| formula | system | functional | remark | result |
|---|---|---|---|---|
| (101) surface of α-cristobalite SiO<sub>2</sub> with a single-silanol density of 4.9 nm⁻² | etch step (*O)3SiBr + HF(g) → (*O)3SiF + HBr(g) (HF replacing Br), lateral cell size: 1.63 nm² | HSE06-D3(BJ)//r2SCAN+rVV10 | r2SCAN+rVV10 missed its lab check on barriers | activation barrier (from the adsorbed state) 1.67 eV; transition-state energy (relative to the separated reactants) 1.15 eV; reverse barrier (from the adsorbed products) 1.92 eV |
| Si(111), with one H on each top Si atom | etch step (*Si)3Si• + PF5(g) → (*Si)3SiF + PF4(g) (the dangling bond taking F from PF5), 1.15 nm² cell | RPBE//r2SCAN+rVV10 | r2SCAN+rVV10 missed its lab check on barriers; semilocal DFT tends to lower or remove radicals' barriers | activation barrier (from the adsorbed state) 0.71 eV; transition-state energy (relative to the separated reactants) 0.81 eV; reverse barrier (from the adsorbed products) 1.21 eV; overall barrier (largest rise from any state to a later one, desorption included) 0.81 eV |
| bare (0001) face of ruthenium | reaction aniline → C6H6N* + H* (by C-H scission), 1.01 nm² periodic slab model | r2SCAN+rVV10 | this method missed its lab check on barriers | activation barrier (from the adsorbed state) 0.93 eV; transition-state energy (relative to the separated reactants) -2.55 eV |
| θ-TaN(0001), with a full layer of NH in the places of the next N | reaction N-H* + HfCl4 → N-HfCl3* + HCl, 0.89 nm² periodic slab model | rev-vdW-DF2//r2SCAN+rVV10 | r2SCAN+rVV10 missed its lab check on barriers; its electronic state is in doubt | activation barrier (from the adsorbed state) 0.42 eV; transition-state energy (relative to the separated reactants) -0.73 eV |
| otherwise clean GaAs(001)-β2(2×4) | reaction H2(g) + CH3* → H* + CH4(g) (exchange with a surface group; the molecule's H atom bonds to the surface group's C atom, and the rest of the molecule stays on the surface) at a surface Ga atom at the trench's edge, a neighbouring As bears H, 2.55 nm² cell | HSE06-D3(BJ)//r2SCAN+rVV10 | not checked against measurements | activation barrier (from the adsorbed state) 2.29 eV; transition-state energy (relative to the separated reactants) 2.17 eV; reverse barrier (from the adsorbed products) 2.70 eV; overall barrier (largest rise from any state to a later one, desorption included) 2.29 eV |
| bare anatase TiO2(101) | etch step CH3F(g) → CH3 (on 1 O) + F (on 1 Ti) (CH3F breaking its C-F bond), 1.16 nm² cell | rev-vdW-DF2//r2SCAN+rVV10 | not checked against measurements | activation barrier (from the adsorbed state) 1.51 eV; transition-state energy (relative to the separated reactants) 0.99 eV; reverse barrier 2.14 eV |
| amorphous HfO<sub>2</sub> surface with an OH density of 6.7 nm⁻² | reaction O-[C4H12NSi]* + MoCl5 → O-MoCl4* + [C4H12NSi]Cl at a full inhibitor layer of bis(dimethylamino)dimethylsilane (bound by SiMe2(NMe2)2 + H* → SiC4H12N* + C2H7N; 1.7 per nm²), 1.19 nm² periodic slab model | HSE06-D3(BJ)//r2SCAN+rVV10 | not checked against measurements; an unconfirmed saddle; its electronic state is in doubt; one patch of a glass that a learned potential made; other bonds change too | activation barrier (from the adsorbed state) 0.46 eV |
| unpassivated, adsorbate-free Ge(001) surface, 2×1 | reaction GeH4(g) → GeH3* + H* (dissociative adsorption) at neighbouring atoms of two dimers in one row (bare Ge and bare Ge), 2.56 nm² simulation cell | r2SCAN+rVV10 | this method missed its lab check on barriers | activation barrier (from the adsorbed state) 0.63 eV; transition-state energy (relative to the separated reactants) 0.23 eV; reverse barrier 1.69 eV; overall barrier (largest rise from any state to a later one) 0.63 eV |
| otherwise H-covered 4H-SiC(000-1) | reaction Cl* + H* → HCl(g) (recombinative desorption) at two neighbouring top atoms (C-Cl and C-H), 0.98 nm² cell | r2SCAN+rVV10 | this method missed its lab check on barriers; its electronic state is in doubt; the saddle may be that of another motion | activation barrier 3.32 eV; reverse barrier (from an intermediate) 0.04 eV |
| hydroxyl-terminated α-Al<sub>2</sub>O<sub>3</sub>(0001), 15.3 bridging OH per nm² | reaction O-H* + O-TiCl3* → (O)2TiCl2* + HCl (later ligand exchange; following O-H* + TiCl4 → O-TiCl3* + HCl; the grafted Ti is bonded to one O and two OH of the surface), 1.37 nm² simulation cell | HSE06-D3(BJ)//r2SCAN+rVV10 | r2SCAN+rVV10 missed its lab check on barriers | activation barrier 1.10 eV; reverse barrier (from the adsorbed products) 0.37 eV; overall barrier (largest rise from any state to a later one, desorption included) 1.32 eV |
| (0001)-oriented β-Si<sub>3</sub>N<sub>4</sub> covered by NH<sub>2</sub> and NH species at respective areal densities of 6.0 and 6.0 per nm² | etch step (*N)2(*NH)Si(OH) + H2O(g) → (*N)2Si(OH)2···*NH2 (H2O adding across the Si-N back bond (to *NH), with a neighbouring group of the surface as the proton's relay), lateral cell size: 1.50 nm² | r2SCAN+rVV10 | this method missed its lab check on barriers | activation barrier (from the adsorbed state) 2.03 eV; transition-state energy (relative to the separated reactants) 1.46 eV; reverse barrier 0.50 eV |
| β-phase Ga<sub>2</sub>O<sub>3</sub>(010) surface after hydroxylation, with areal densities of 5.8 nm⁻² for terminal OH and 5.8 nm⁻² for bridging OH | reaction O-H* + SnCl4 → O-SnCl3* + HCl (first ligand exchange), 1.37 nm² simulation cell | r2SCAN+rVV10 | this method missed its lab check on barriers; the saddle covers only part of the step | activation barrier (from the adsorbed state) 1.31 eV; transition-state energy (relative to the separated reactants) -0.59 eV; reverse barrier (from the adsorbed products) 0.09 eV; overall barrier (largest rise from any state to a later one, desorption included) 1.44 eV |
| Cl-passivated Si(001)-(2×1) | reaction Ge2H6(g) + Cl* → GeH3* + GeH3Cl(g) (exchange with a surface group; the two bonds swap partners) at a surface Ge atom next to Ge, 2.36 nm² simulation cell | HSE06-D3(BJ)//r2SCAN+rVV10 | not checked against measurements | activation barrier (from the adsorbed state) 2.12 eV; transition-state energy (relative to the separated reactants) 1.81 eV; reverse barrier (from the adsorbed products) 2.17 eV |
| bare W(110) | reaction HfCl4 → HfCl3* + Cl*, 1.13 nm² cell | RPBE//r2SCAN+rVV10 | r2SCAN+rVV10 missed its lab check on barriers | activation barrier (from the adsorbed state) 0.49 eV; transition-state energy (relative to the separated reactants) -0.63 eV |
| amorphous Ta<sub>2</sub>O<sub>5</sub> surface with an OH density of 4.7 nm⁻² | reaction O-H* + AlMe2Cl → O-AlMeCl* + CH4 (first ligand exchange), 1.27 nm² simulation cell | ωB97M-V//r2SCAN+rVV10 | r2SCAN+rVV10 missed its lab check on barriers; one patch of a glass that a learned potential made; other bonds change too | activation barrier (from the adsorbed state) 0.83 eV |
| NiSi(010) (bare, space group Pnma, shortest axis b) | reaction H2 → H* + H*, 1.13 nm² periodic slab model | r2SCAN+rVV10 | this method missed its lab check on barriers; the slab has a lower form | activation barrier (from the adsorbed state) 0.45 eV; transition-state energy (relative to the separated reactants) 0.12 eV |